According to PET-OMat-S (machine-learned potential), BaN2 [C2/c] (remark: without LO-TO splitting) has a top zone-centre optical mode of 1586 cm-1.